interstitial O near the a-Al$_2$O$_3$/a-InGa$_3$Zn$_2$O$_8$ interface, depth 4.4 Å in amorphous InGa$_3$Zn$_2$O$_8$ measured from interface 1, bonds to 1 In and 2 O in the +2 charge state and to 1 Ga, 1 In and 1 Zn in the -2 state
functional: r²SCAN
remark: one site in one model; shallow levels aren't counted; the defect moves or rebonds away from this site; its depth differs with its charge
stable charge with the Fermi level at the VBM of amorphous InGa3Zn2O8: 2 e
stable charge with the Fermi level at the CBM of amorphous InGa3Zn2O8: -2 e

Mg on Ga's site near the interface of amorphous HfO2 on amorphous InGa3Zn2O8, 0.5 Å into the amorphous InGa3Zn2O8 from interface 2, at a site bonded to 4 O
functional: HSE06
remark: one site in one model; shallow levels aren't counted
stable charge with the Fermi level at the VBM of amorphous InGa3Zn2O8: 1 e
stable charge with the Fermi level at the CBM of amorphous InGa3Zn2O8: -1 e